First-principles data

Compound; Symmetry; Case; Theory; Remark; Result
ordered W0.25Mo0.75; P2/m, #10; uniaxial [001] strain of +0.75%; r²SCAN; -; "longest Mo–neighbour distance in the first coordination sphere 2.758 Å; average transverse strain -0.215 %"
Co3MoW2; Pmm2, #25; -; r²SCAN; -; longest Mo–neighbour distance in the first coordination sphere 2.926 Å
Co5IrMo2; Amm2, #38; strained +0.75% in shear between [010] and [100]; r²SCAN; doubtful: the differences between the cells may be largely numerical noise or rounding; longest Mo–neighbour distance in the first coordination sphere 2.670 Å
Ta5Mo; Cmmm; at 4 GPa; r²SCAN; -; "longest Mo–neighbour distance in the first coordination sphere 2.821 Å; volumetric strain -1.825 %"